* RbAgZrSe3 in P21/m: r2SCAN+rVV10 electron density of states mass 1.1 m_e, effective density of conduction states at 300 K 3e+19 per cm³, distance to the next conduction band 0.15 eV, hole mass 0.74 m_e, hole density of states mass 1.3 m_e, effective density of valence states at 300 K 3.8e+19 per cm³
* C14H14CdN4S2 in No. 14: r2SCAN+rVV10 electron density of states mass 8.9 m_e, effective density of conduction states at 300 K 6.7e+20 per cm³, distance to the next conduction band 0.00 eV, hole mass 2.2 m_e, hole density of states mass 3.1 m_e, effective density of valence states at 300 K 1.3e+20 per cm³
* Cr2 Ge1 O8 Sn1 in No. 12: r2SCAN+U electron density of states mass 1.8 m_e, effective density of conduction states at 300 K 5.8e+19 per cm³, distance to the next conduction band of its spin 0.44 eV, distance to the conduction bottom of the other spin 2.03 eV, hole mass 0.97 m_e, hole density of states mass 1.1 m_e
* Be2 H6 Zn1 in No. 72: r2SCAN meta-GGA electron density of states mass 0.67 m_e, effective density of conduction states at 300 K 1.4e+19 per cm³, distance to the next conduction band 0.61 eV, hole mass 1.5 m_e, hole density of states mass 2.9 m_e, effective density of valence states at 300 K 1.3e+20 per cm³
* Ba3 Ca1 S4 in No. 65: r2SCAN+rVV10 electron density of states mass 0.57 m_e, effective density of conduction states at 300 K 1.1e+19 per cm³, distance to the next conduction band 0.08 eV, hole mass 0.85 m_e, hole density of states mass 2.7 m_e, effective density of valence states at 300 K 1.1e+20 per cm³
* F6 Fe1 Fr1 V1 in No. 74: r2SCAN+U electron density of states mass 36 m_e, effective density of conduction states at 300 K 5.5e+21 per cm³, distance to the next conduction band of its spin 0.00 eV, hole density of states mass 33 m_e, effective density of valence states at 300 K 4.7e+21 per cm³, distance to the next valence band of its spin 0.00 eV
* Na1 O1 Pa1 Se2 in No. 63: r2SCAN meta-GGA electron density of states mass 7.6 m_e, effective density of conduction states at 300 K 5.3e+20 per cm³, distance to the next conduction band 0.00 eV, hole mass 1.0 m_e, hole density of states mass 1.6 m_e, effective density of valence states at 300 K 4.9e+19 per cm³
* gamma-BaAlF5: r2SCAN meta-GGA electron density of states mass 0.51 m_e, effective density of conduction states at 300 K 9.2e+18 per cm³, distance to the next conduction band 0.80 eV, hole mass 14 m_e, hole density of states mass 13 m_e, effective density of valence states at 300 K 1.2e+21 per cm³